{"formula": "Ta7Ir6", "sg": "R-3m, No. 166", "xc": "r2SCAN", "Ta 5d electron count per atom (filled states)": 4.0, "centre of gravity of the occupied Ta 5d states with respect to the Fermi energy [eV]": -2.64, "Ir 5d electron count per atom (filled states)": 7.8, "centre of gravity of the occupied Ir 5d states with respect to the Fermi energy [eV]": -3.76}